Simulation summary

1. BaGaH5 (P21): DFT-r2SCAN strongest Raman line 1871 cm-1, strongest Raman line percent of area 25, strongest Raman line efficiency 430 ×10⁻⁹ per cm per sr, total Raman efficiency 1800 ×10⁻⁹ per cm per sr, mean electronic permittivity 3.71
2. potassium hydride (KH) (No. 225), hole carriers: HSE06 + SOC Seebeck coefficient at 300 K (doping 1e+18 per cm³) 770 μV/K, Seebeck coefficient at 300 K (doping 1e+19 per cm³) 571 μV/K, Seebeck coefficient at 300 K (doping 1e+20 per cm³) 375 μV/K, Seebeck coefficient at 300 K (doping 1e+21 per cm³) 192 μV/K
3. As1 Cr1 O6 Sn1 (No. 102), at 300 K: r2SCAN+U median free path (heat carriers) 120 nm, median speed (heat carriers) 4.2 km/s, median lifetime (heat carriers) 22 ps
4. Al1 Cu2 In1 S2 Se2 (No. 1), negative charge carriers (e⁻): HSE06 + SOC Seebeck coefficient at 900 K (doping 1e+18 per cm³) -422 μV/K, Seebeck coefficient at 900 K (doping 1e+19 per cm³) -232 μV/K, Seebeck coefficient at 900 K (doping 1e+20 per cm³) -88 μV/K
5. potassium lead protactinium sulfide (K3Pb2PaS6) (No. 12): r2SCAN+rVV10 (remark: without LO-TO splitting) top optical phonon 319 cm⁻¹
6. TbGa3 intermetallic (No. 194): DFT-r2SCAN superconducting temperature at other mu star without 4f moments (0.10) 0.24 K, superconducting temperature at other mu star without 4f moments (0.16) 0.00 K
7. grumiplucite (Bi2HgS4) (C2/m): HSE06 + SOC undoped Seebeck coefficient (900 K) -417 μV/K
8. Mg1 O6 Sn1 Te1 (No. 163), at 600 K: DFT-r2SCAN cubic forces at classical thermal displacements percent of harmonic 18, four phonon percent of heat carrying phonons scattering 4, tunnelling percent of conductivity 6